Computed values

## zinc blende Ge₀.₅Si₀.₅, substitutional rhodium on the germanium site (RhGe), ordered cell, neutral defect with 1 unpaired spin
r²SCAN + T-matrix and Boltzmann transport results
remark: this method missed its lab check; leaves out scattering by the defect's spin or reorientation; rough, as its electronic state depends on the k-points; the real, disordered material conducts heat much less well
lattice thermal conductivity at 300 K (1e17 defects/cm³): 125 W/(m K)
lattice thermal conductivity at 300 K (1e18 defects/cm³): 110 W/(m K)
lattice thermal conductivity at 300 K (1e19 defects/cm³): 75.2 W/(m K)
lattice thermal conductivity at 300 K (1e20 defects/cm³): 31.4 W/(m K)
lattice thermal conductivity at 300 K (1e21 defects/cm³): 9.04 W/(m K)

## shorted metal-ferroelectric-metal structure of Pca2_1 Hf₀.₅Zr₀.₅O₂(001) with Mo(110) as top and bottom electrodes, single-domain ordered alloy film of 8 cation planes at a biaxial strain of +1%, atomically sharp contacts to bcc molybdenum strained to match it, polarization with respect to the cubic fluorite phase
TASK on r²SCAN+rVV10 geometries results
remark: the same calculation in r2SCAN+rVV10 missed its lab check; includes any change in the interface's bonding
change in the electron barrier on polarization switching (pointing away from the electrode minus toward it): 0.24 eV

## clean Ir(111) surface, surface Ir atom (bonded to 9 Ir, and to W of the adsorbate; 0.3 Å above the adsorbate-free surface's top heavy atom) beside intact adsorbed WCl6, surface concentration Γ = 0.98 nm⁻²
r²SCAN on r²SCAN+rVV10 geometries results
remark: at best metastable, as a reacted form is lower
Bader charge of Ir (ground state): -0.28 e
Bader charge of Ir (with the core hole, counting its charge): -0.41 e

## fluorinated monoclinic HfO₂(1̄11) at a coverage of 18.3 F nm⁻², recoil ejection of HfF from the surface, HfF (bridging ligands included) kicked normal to and out of the surface, 3 Hf-O, 3 Hf-F and 1 F-Hf bonds to the surface, Hf lying 2.23 Å below the top atom, 1.31 nm² lateral cell, 0 K
PBEsol on r²SCAN geometries results
remark: not checked against measurements
frozen-atom removal energy (to take neutral HfF far away with every atom frozen): 19.13 eV

## hexagonal GeO₂, substitutional selenium on the oxygen site (SeO)
r2SCAN results
remark: this charge state isn't settled
Bader charge of the Se atom (defect charge +4): 1.44 e
Bader charge of the Se atom (defect charge +3): 0.95 e
Bader charge of the Se atom (defect charge +2): 0.24 e
Bader charge of the Se atom (defect charge +1): -0.13 e
Bader charge of the Se atom (defect charge 0): -0.55 e

## TaSi₂ (tantalum silicide) (P6₂22, hexagonal), freestanding [101̄0]-oriented nanowire, 0.45 nm in diameter,, 9 atoms/cell, cell formula Ta₃Si₆
RPBE on rescaled r²SCAN geometries results
remark: this method missed its lab check on elements' work functions; partly reconstructed from the ideal cut
work function: 4.37 eV

## non-crystalline In-Ga oxide of metal composition In:Ga = 2:1, In atom (bonded to 5 O and 1 H; to 5 O without the defect; 1.98 Å from the defect) at interstitial H (charge -1; as H on metal; nearest metals In at 1.8 Å, In at 2.0 Å, In at 3.0 Å, In at 3.4 Å and Ga at 3.5 Å)
HSE06 on r²SCAN geometries results
remark: such values missed their lab check, which had only other elements; a learned potential made the glass; usually not the lowest form at this charge; includes a lasting rearrangement of the glass
quadrupole coupling C_Q of ¹¹⁵In: 196 MHz

## non-crystalline InGaZnO₄ formed by cooling at 3 kelvin per picosecond, O atom (neighbours Ga at 1.96 Å (which has 5 O), Zn at 2.04 Å (4 O), In at 2.09 Å (5 O), In at 2.47 Å (6 O)), melt-quench model no. 6, without defects, 1 eV smearing, energy calibration from the experimental ZnO peak position
r²SCAN with a full core hole results
remark: such values missed their lab check; a learned potential made the glass
onset of the O K-edge absorption (where the cross-section reaches 0.25 Mb): 531.76 eV
centroid of the O K-edge absorption (over 528 to 548 eV): 538.50 eV
peak energy of the O K-edge absorption (1st of 2 peaks): 534.1 eV
peak energy of the O K-edge absorption (2nd of 2 peaks): 537.4 eV